First-principles data

Experimentally, SrTiO3 (cubic perovskite, Pm-3m) has a band gap of 3.2 eV. When SrTiO3 (#99) is calculated with HSE06, the computed band-gap energy is 3.36 eV.